{"compound": "Pd2AgGa", "space_group": "P4/mmm", "method": "PET-OMat-S (machine-learned potential)", "elastic modulus C44 [GPa]": 55.62, "Voigt-Reuss-Hill Poisson ratio ν_VRH": 0.351, "aggregate compressional wave velocity VP [km s⁻¹]": 4.135, "aggregate shear-wave velocity VS [km s⁻¹]": 1.983, "θD from the mean sound velocity [K]": 265.1}
{"compound": "Ca2YGa6", "space_group": "P6/mmm", "system": "(10-10) surface, 12.7 Å film", "method": "r²SCAN", "work function [eV]": 4.14}
{"compound": "Sr2RuCoSi2", "space_group": "P-4m2", "method": "HSE06", "electronic DOS in a window of about ±0.4 eV centered on the Fermi energy [states/eV per atom]": 0.434}
{"compound": "platinum selenide (PtSe₄)", "space_group": "P2₁/c, monoclinic", "method": "r2SCAN+D3(BJ)+SOC", "remark": "doubtful: it includes the strain energy of another functional's geometry", "enthalpy of formation [eV atom⁻¹]": -0.19}
{"compound": "In₂PAs", "space_group": "P4/mmm, tetragonal", "system": "Ge substituting for As (Ge_As), substitution level 1/8", "method": "PET-OMAD-S (machine-learned potential)", "energy of substitution [eV]": 0.62}
{"compound": "cesium ruthenium chloride (Cs₂RuCl₆)", "space_group": "Fm3̄m, cubic", "system": "(110) surface plane, d_slab = 7.2 Å", "method": "HSE06", "IP [eV]": 6.91}
{"compound": "zinc molybdenum oxide (ZnMoO₄)", "space_group": "P2₁/c, monoclinic", "system": "vanadium substituting for Mo, substitution level 1/4", "method": "PBEsol", "energy of substitution [eV]": 1.18}
{"compound": "Nb-Rh-Al compound NbRh₂Al₃", "system": "slab cut parallel to the (110) plane, with a thickness of about 8 Å, orientation given in the ordered crystal's own axes", "method": "r²SCAN", "work function [eV]": 4.54}
{"compound": "Y₂PoTe", "space_group": "P4/mmm, tetragonal", "method": "optPBE-vdW", "bulk modulus [GPa]": 57}
{"compound": "magnesium vanadium germanide (MgVGe)", "space_group": "P4/nmm, tetragonal", "system": "(100) surface plane, d_slab = 5.7 Å", "method": "PBEsol", "surface energy σ [J m-2]": 1.66}
{"compound": "barium platinum phosphide (Ba₄PtP)", "system": "slab cut parallel to the (001) plane, with a thickness of about 10 Å, orientation given in the ordered crystal's own axes", "method": "HSE06", "work function [eV]": 2.31}
{"compound": "zirconium titanium platinum silicide (ZrTiPt₂Si₂)", "space_group": "R3m, rhombohedral", "system": "neutral Pt vacancy (V_Pt) (next to 4 Si, 3 Ti and 1 Zr), calculated in a cell of 24 atoms", "method": "r²SCAN", "average outward relaxation of the first-neighbor shell around the defect [angstrom]": -0.115, "largest displacement of a host atom [angstrom]": 0.290}
{"compound": "Pd-Ag-Zn compound Pd₈AgZn₂", "space_group": "C2/m, monoclinic", "system": "(100) surface plane, d_slab = 6.5 Å", "method": "LDA", "remark": "doubtful: it includes the strain energy of another functional's geometry", "surface energy σ [J m-2]": 2.21}
{"compound": "V-W-Sn compound VWSn", "space_group": "I4/mmm, tetragonal", "system": "(101) surface plane, d_slab = 9.4 Å", "method": "r²SCAN", "mean nearest-neighbour distance [angstrom]": 2.636, "slab thickness d between the centres of the outermost atoms [angstrom]": 8.401, "minimum nearest-neighbour distance [angstrom]": 2.516}
{"compound": "RhPCl2", "space_group": "P3m1", "method": "HSE06+D3", "lattice parameter a [angstrom]": 3.465, "unit cell dimension c [angstrom]": 7.701, "calculated density [g/cm^3]": 4.247, "mean nearest-neighbour distance [angstrom]": 2.195, "mean interlayer distance [angstrom]": 7.701}
{"compound": "zirconium sulfide (ZrS₂)", "space_group": "R3̄m, rhombohedral", "system": "two-dimensional (2D) nanosheet, 4L", "method": "r2SCAN+D3(BJ)", "harmonic mean of the directional hole effective masses [m0]": 1.380}